Simulation summary

## ZrMoS3Te (No. 156), pressurized to 4 GPa
HSE06+D3(BJ) results
density of states within about 0.2 eV of the Fermi level: 0.191 states/eV per atom
spin polarisation near the Fermi level: 34.03 %
largest spin moment on one atom: 0.363 μB

## Ti6O (P-31m)
DFT-HSE06 results
density of states within about 0.2 eV of the Fermi level: 0.460 states/eV per atom

## HfZrTiTe6 (P3m1)
DFT-r2SCAN results
density of states within about 0.2 eV of the Fermi level: 0.311 states/eV per atom

## MoAgGa2 (P4/mmm)
DFT-r2SCAN results
density of states within about 0.2 eV of the Fermi level: 0.508 states/eV per atom
Drude plasma energy (mean over directions): 5.019 eV
Drude plasma energy (in the basal plane): 4.833 eV
Drude plasma energy (along c): 5.373 eV
resistivity times mean free path, ρλ (mean over directions): 12.29 10⁻¹⁶ Ω m²
resistivity times mean free path, ρλ (in the basal plane): 13.63 10⁻¹⁶ Ω m²